orthorhombic MgB₄ (space group Pnma, no. 62), (101) surface plane
functional: r2SCAN+rVV10
surface energy: 2.29 J/m2

hexagonal Al₆CoGe₂ (space group P-62m, no. 189)
functional: OFR2
volume: 15.7 Å³/atom

orthorhombic Zn₂Cu₃Ca (space group Cmmm, no. 65)
functional: r²SCAN
bulk modulus: 90 GPa

orthorhombic Sc₄GeTe₃ (space group Cmmm, no. 65)
functional: r2SCAN, for the best-conducting or the mean polarisation
remark: above a zero of ε1 at 1.04 eV that is too damped to count
energy of the lowest plasmon for the best-conducting or the mean polarisation: 16.46 eV

monoclinic MoNa₃N₃ (space group Cc, no. 9)
functional: DD-RSH-CAM with spin-orbit coupling
calculated excess of the least direct gap over the band gap by DD-RSH-CAM: 0.00 eV

monoclinic Hf₃KTe₆ (space group C2/m, no. 12)
functional: r²SCAN
plasma frequency along a: 3.00 eV
plasma frequency along b: 2.99 eV
plasma frequency along c: 0.82 eV

orthorhombic Y₂Si₃ (space group Imm2, no. 44), (013) surface plane
functional: r²SCAN
surface energy: 0.92 J/m2

rhombohedral ZrLa₆O₁₂ (space group R-3, no. 148), (21-31) surface plane
functional: r²SCAN
work function: 5.37 eV

Ca2Pd4In3 (space group Cmce)
functional: r²SCAN
plasma energy in r2SCAN: 4.19 eV
resistivity at 300 K of a square wire 8 nm wide in r2SCAN: 38.9 μΩ cm
phonon-limited resistivity at 77 K by Ziman's formula in r2SCAN: 4.70 μΩ cm
Drude lifetime of the electrons at 300 K in r2SCAN: 12.2 fs
rise of the phonon-limited resistivity with temperature at 300 K in r2SCAN: 0.346 % per K
ratio of the highest to the lowest resistivity by direction in r2SCAN: 1.26

Cu(IO3)2 (space group P21)
functional: r2SCAN+U
remark: without scattering by spins
lattice thermal conductivity along a at 300 K by the Boltzmann equation in r2SCAN+U: 1.82 W/(m K)
lattice thermal conductivity along b at 300 K by the Boltzmann equation in r2SCAN+U: 1.18 W/(m K)
lattice thermal conductivity along c at 300 K by the Boltzmann equation in r2SCAN+U: 1.73 W/(m K)
lattice thermal conductivity in its best direction at 300 K by the Boltzmann equation in r2SCAN+U: 2.17 W/(m K)
mean lattice thermal conductivity with one isotope of each element at 300 K by the Boltzmann equation in r2SCAN+U: 1.60 W/(m K)

rhombohedral Sc₂CI₂ (space group R-3m, no. 166)
functional: HSE06+D3
calculated least direct gap: 1.84 eV
calculated band gap with spin-orbit coupling: 0.18 eV
density: 5.42 g/cm³
energy above competing phases: -2 meV/atom

triclinic IrSbSe₄ (space group P-1, no. 2)
functional: r2SCAN+rVV10
density: 7.38 g/cm³
energy above competing phases: 110 meV/atom
cohesive energy: 3.76 eV/atom

tetragonal Fe₂ThGe₂ (space group I4/mmm, no. 139), (116) surface plane
functional: r²SCAN
surface energy: 1.34 J/m2

Sc3CuGa2 (space group P-3m1), (0001) surface
functional: r²SCAN
surface energy: 1.42 J/m2

monoclinic BeSiBiP (space group Cc, no. 9)
functional: G0W0@r2SCAN (with r2SCAN's spin-orbit coupling added)
calculated least direct gap by G0W0 with spin-orbit coupling: 0.93 eV
calculated excess of the least direct gap over the band gap by G0W0 with spin-orbit coupling: 0.06 eV

BaSi2-type BaGe₂
functional: r2SCAN+rVV10
density: 5.22 g/cm³
energy above competing phases: -48 meV/atom
cohesive energy: 4.09 eV/atom
measured: density 5.14 g/cm³ (orthorhombic BaSi2 type)

tetragonal Al₂GeSe (space group I-42d, no. 122)
functional: HSE
calculated band gap: 1.80 eV

Li2SrGeO4 (space group I-42m)
functional: r²SCAN
volume: 11.7 Å³/atom

monoclinic MnCuO₂
functional: r²SCAN
density: 5.45 g/cm³
energy above competing phases: -3 meV/atom
cohesive energy: 4.71 eV/atom
measured: density 5.46 g/cm³ (crednerite, calculated from X-ray cell)

monoclinic Bi₄La₂O₉ (space group C2, no. 5)
functional: r2SCAN+rVV10
density: 8.40 g/cm³
energy above competing phases: 48 meV/atom
cohesive energy: 5.10 eV/atom

Ti3C2 (space group P-3m1)
functional: r²SCAN
calculated band gap: 0.00 eV

tetragonal Sn₆Ru₄Ba (space group I-42m, no. 121)
functional: r2SCAN+rVV10, calibrated
isomer shift of ¹¹⁹Sn: 1.97 mm/s

LaTeI (space group Pmmn)
functional: a photodiode's simulation (drift-diffusion, with HSE06's gap and AMSET on r2SCAN's bands)
photodiode bandwidth: 0.85 GHz
bandwidth-efficiency product: 0.85 GHz
saturation current density: 46.0 A/cm²
quantum efficiency at 193 nm: 100 %

ZrReGe (space group P-62m)
functional: r²SCAN
formation energy: -0.62 eV/atom